HSE06 run on Au5Ga3 [P4/mmm] finished: DOS within ~0.2 eV of EF = 0.258 states/eV per atom
LDA run on NbMoS4 [No. 187] finished: DOS within ~0.2 eV of EF = 0.442 states/eV per atom
WC run on V2ZrN [No. 65] finished: DOS within ~0.2 eV of EF = 1.090 states/eV per atom, average electron speed at the Fermi level = 2.041 10⁵ m/s
AM05 run on SnCoIn2 [No. 216] finished: DOS within ~0.2 eV of EF = 1.065 states/eV per atom, average electron speed at the Fermi level = 3.702 10⁵ m/s